Compound & Symmetry & System & Theory & Remark & Result \\
\hline
OH⁻-induced splitting of the Ti–O bond in a water-solvated titanium silicate cluster (Ti(OH)$_{3}$-OSi(OH)$_{3}$) & - & 3 more waters included explicitly, 1 mol dm⁻³ etchant, proceeds by hydrolysis & LC-ωPBE-D3(BJ)/SMD//B3LYP-D4 & this method missed its lab check; the vibrations don't confirm a saddle; includes the metal's uptake of water; the metal may hold too few waters; forms with a further bridge, which can be much lower, were left out & Gibbs energy of the activated complex for titanium–oxygen bond rupture minus that of the isolated reactants at 25 °C -9.4 kJ mol⁻¹ \\
an isolated pair of neutral P and Bi atoms & - & lowest electronic state found, relative to the separate atoms & scalar-relativistic ωB97M-V & not checked against measurements; lacks spin-orbit coupling, which matters here & interaction energy ΔE$_{int}$ at 1 Å 154.2 eV; interaction energy ΔE$_{int}$ at 1.1 Å 101.3 eV; interaction energy ΔE$_{int}$ at 1.2 Å 67.33 eV; interaction energy ΔE$_{int}$ at 1.3 Å 44.55 eV; interaction energy ΔE$_{int}$ at 1.4 Å 28.84 eV; interaction energy ΔE$_{int}$ at 1.5 Å 17.87 eV \\
(111) surface of silicon with one H atop every top-layer Si atom & - & etch step I(g) → I (on the site's own Ge), with the surface's Ge-I parted (the first reaction of I• near the Ge-Si back bond of (*Si)GeI3), 1.15 nm² surface cell & HSE06-D3(BJ)//r²SCAN+rVV10 with a CCSD(T) cluster correction & not checked against measurements; without the halogen atom's spin-orbit coupling & pre-reaction adsorption energy, negative for a bound state -0.37 eV; reaction energy ΔE$_{r}$ from the isolated reactants to the product -0.41 eV \\
bare Mo(110) & - & Mo atom (in F4Mo; bonded to 4 F, and to Mo of the surface) of reacted MoF6 (split into F4Mo (on Mo) and 2 × F (on Mo)), coverage 0.89 per nm² & PBEsol ΔSCF on r²SCAN+rVV10 geometries & not checked against measurements; other products may be lower; less sure for a transition metal in a compound & molybdenum 3d5/2 core-electron binding energy shift (ΔCEBE) from Mo bonded to 6 F in gaseous MoF$_{6}$, after addition of the work function of the surface without adsorbate -9.27 eV \\
Ir_Si in CoSi$_{2}$(111) (Si termination, depth 4.5 Å) & - & - & rev-vdW-DF2 & - & Ir z-coordinate relative to the top atoms of the clean slab (positive towards vacuum) -4.51 Å; off-site relaxation distance of iridium 0.02 Å; closest iridium–cobalt contact distance 2.34 Å; closest iridium–silicon contact distance 2.68 Å; net charge on iridium (Bader partitioning) -0.55 e; maximum atomic displacement d$_{max}$ in the host 0.08 Å \\
amorphous HfO2 with 6.7 OH per nm² & - & surface Hf atom (bonded to 6 O, and to O of the adsorbate; 3.0 Å below the adsorbate-free surface's top heavy atom) beside intact adsorbed H2O2, coverage 0.84 per nm² & HSE06 ΔSCF on r²SCAN+rVV10 geometries & its lab check passed, but had no case like this; one small patch, and a learned potential made the glass; its calibration, in a metal, may not carry over; less sure for a transition metal in a compound & Hf 4f7/2 XPS binding energy referred to the vacuum level of the surface before adsorption and calibrated to a single measured peak 20.90 eV \\
gaseous PtOCl2 & - & name: dichlorooxoplatinum & binary-encounter-Bethe (BEB) theory on Hartree-Fock orbitals with an ωB97M-V threshold & not checked against measurements; its ionization threshold is unsure; Hartree-Fock's electronic state may differ from DFT's; a ground state's spin is unsure & total cross section for ionization by electron impact at 100 eV 11.4 Å²; total cross section for ionization by electron impact at 200 eV 9.36 Å²; total cross section for ionization by electron impact at 500 eV 5.65 Å²; total cross section for ionization by electron impact at 1000 eV 3.47 Å² \\
amorphous Si3N4 with 4.3 NH2 and 4.3 NH per nm² & - & tetrakis(dimethylamido)hafnium adsorbed on a full inhibitor layer of pivalic acid (bound by tBuCOOH + NH2* → C5H9O2* + NH3; 3.4 per nm²), less one molecule per cell,, 1.16 nm² cell & ωB97M-V//r²SCAN+rVV10 & not checked against measurements; one patch of a glass that a learned potential made; the slab has a lower form & E$_{ads}$ of the molecule (negative = bound) -0.84 eV \\
Ga & Cmcm, No. 63 & monocrystalline with (110) top facet, current flow along [001], zero surface specularity & r²SCAN + a Boltzmann size-effect model & the lattice has imaginary phonons at 295 K in one or more functionals & ρ$_{film}$ (5 nm, 295 K) 11.9 uOhm cm; ρ$_{film}$ (10 nm, 295 K) 9.79 uOhm cm; ρ$_{film}$ (20 nm, 295 K) 8.69 uOhm cm \\
gaseous SiMe(NMe2)3 & - & name: tris(dimethylamino)(methyl)silane & ωB97X-D3(BJ) & - & Si partial atomic charge (Hirshfeld) 0.45 e; methyl ligand Hirshfeld charge q(Me) -0.10 e; sum of Hirshfeld atomic charges within each NMe2 ligand -0.11 e \\
amorphous indium gallium zinc oxide with an atomic ratio of In:Ga:Zn = 3:2:1 & - & In atom (bonded to 5 O; 3.66 Å from the defect) at an O vacancy holding one H (charge -1; as H on metal; the missing O was bonded to 3 In and 1 Ga; nearest metals Ga at 1.6 Å, In at 1.7 Å, In at 2.3 Å, In at 2.5 Å and Ga at 3.7 Å) & HSE06 on r²SCAN geometries & such values missed their lab check, which had only other elements; a learned potential made the glass; it may ionize in a larger cell; metals trap two of the electrons, and in HSE06 such forms are almost never as stable as charge +1 & C_Q(¹¹⁵In) 241 MHz \\
Nb3B3C & Cmcm & r2SCAN structure, axes c < a < b & r²SCAN+SOC + Boltzmann transport with a constant mean free path & not checked against measurements & transverse ordinary magnetoresistance Δρ/ρ$_{0}$ (three-axis mean, B × mean free path = 100 T·nm) 4.0 %; transverse ordinary magnetoresistance Δρ/ρ$_{0}$ (three-axis mean, B × mean free path = 1000 T·nm) 93 %; orbital magnetoresistance with field parallel to current (average of three axes, B times mean free path = 100 T nm) 1.9 %; orbital magnetoresistance with field parallel to current (average of three axes, B times mean free path = 1000 T nm) 24 % \\
dissociation of adsorbed HCN into CN* and H* on Al-terminated Al$_{3}$Ta(110) & - & - & RPBE//rev-vdW-DF2 & not checked against measurements & reaction energy at infinite separation of the adsorbed species 0.37 eV \\
polar Pca2₁ phase of HfO$_{2}$ with 12.5 cat.% Te & - & stress-free, one Hf$_{28}$Te$_{4}$O$_{64}$ SQS, monodomain, 1 = long axis, 3 = polarization direction with fluorite as the nonpolar reference & LDA & not checked against measurements; functionals disagree widely & d33 piezoelectric coefficient -1.2 pm/V; thin-film piezoelectric coefficient d33,f along c, substrate-clamped -2.64 pm/V \\
Al–Cl bond cleavage (Al(Me-amd)Cl* → Al(Me-amd)* + Cl*) on the Al/Sc termination of Al$_{3}$Sc(111) & - & Me-amd: N,N'-dimethylacetamidinate & rev-vdW-DF2 & - & d(Al–Cl) at the transition state for the bond being cleaved 3.09 Å; TS imaginary mode frequency with a frozen slab (absolute value) 52 1/cm; q$_{ads}$(TS), net Bader charge -0.36 e; zero-point energy contribution to the forward activation barrier -0.01 eV \\
ZnO & - & defect pair of an oxygen vacancy defect and an oxygen vacancy defect (Vac$_{\mathrm{O}}$–Vac$_{\mathrm{O}}$), spin state with total moment 0 μB for defect charge +2 and 1 μB for defect charge +1 & HISS & one charge is never the lowest (negative U); such values missed their lab check & E(q = +2, R$_{eq}$ of q = +1) − E(q = +2, R$_{eq}$ of q = +2) 1.22 eV; electron–phonon coupling strength (Huang–Rhys factor) in charge state +2, from the geometry of charge state +1 70; energy of the effective phonon mode at charge +2, 1D configuration coordinate for the +2/+1 transition 15 meV; energy of the effective phonon mode at charge +1, 1D configuration coordinate for the +2/+1 transition 16 meV; PL band width W(0 K) for hole capture by the +1 state 0.41 eV \\
monoclinic (P21/c) ZrO2 with Si on 12.5% of the cation sites, with the dopants filling adjacent cation planes in turn, normal to the polar phase's c axis & - & stress-free, Zr28Si4O64 cell & r2SCAN & the monoclinic phase is strongly distorted & mean static dielectric constant at fixed strain 19.9; lowest principal static κ at fixed strain 16.7; intermediate principal static dielectric constant (strain-clamped) 19.7; highest principal static relative permittivity at constant strain 23.1 \\
low quartz (SiO$_{2}$) & - & substitutional yttrium impurity at the silicon site (Y$_{\mathrm{Si}}$), charge +1, spin 1, about C1 symmetry, nucleus: O with 1 Si at 1.66 Å, with the most spin & r²SCAN on HSE06 geometries & a lower, rearranged state exists; in a test radical the isotropic part was over 25% off the all-electron value & isotropic ¹⁷O HFCC -55.0 MHz; A$_{dip}$(¹⁷O) (A∥ = A$_{iso}$ + 2A_dip) -64.1 MHz \\
Al$_{3}$Ni & Pnma, No. 62 & nickel vacancy defect (Vac$_{\mathrm{Ni}}$) & r²SCAN + defect scattering theory & not checked against measurements & Δρ$_{0}$,avg/c in the dilute limit 13.6 μΩ cm per at.%; Δρ$_{0}$,a/c in the dilute limit 15.6 μΩ cm per at.%; Δρ$_{0}$,b/c in the dilute limit 10.4 μΩ cm per at.%; Δρ$_{0}$,c per at.% in the dilute limit 14.8 μΩ cm per at.% \\
gaseous InMe(PH3)⁺ & - & doublet, cation of: methyl(phosphine)indium & ωB97X-D3(BJ) & - & distance between In and C 2.186 Å; distance between In and P 2.776 Å; angle C-In-P 107 deg \\
*CCHCHCHCC + *O → *CCHCCHCC + *OH on Ru(10$\bar{1}$5) & - & - & rev-vdW-DF2 & the barrier may be too low, as DFT didn't follow the whole path; the barrier may be far too high, as the path may not begin at the reactant's lowest pose & d(C–H) at the transition state for the bond being cleaved 1.79 Å; length of the forming H-O bond in the transition state 1.04 Å; TS imaginary mode frequency with a frozen slab (absolute value) 153 1/cm; q$_{ads}$(TS), net Bader charge -2.08 e; zero-point energy contribution to the forward activation barrier -0.15 eV \\
initially bare MgO(100) with 0.7 O per nm² removed and 2 F put in place of each & - & reaction O(surface) + F2(g) → 2 F(surface) + 1/2 O2(g), 1.41 nm² surface cell & HSE06//r²SCAN+rVV10 & not checked against measurements & integral reaction energy at this coverage, averaged from zero coverage -4.51 eV \\
SiH$_{3}$SiH$_{2}$SiH$_{2}$* → SiH$_{3}$SiH$_{2}$* + SiH$_{2}$* on Si-terminated NbSi$_{2}$(10$\bar{1}$2) & - & - & rev-vdW-DF2 & not checked against measurements & reaction energy at infinite separation of the adsorbed species -0.60 eV \\
gaseous MoF3Cl & - & name: chlorotrifluoromolybdenum & ωB97M-V//ωB97X-D3(BJ) & - & cation relaxation energy (E$_{relaxed}$ − E$_{neutral}$ geometry) -0.45 eV; change in anion energy upon geometry optimization from the neutral structure -1.36 eV \\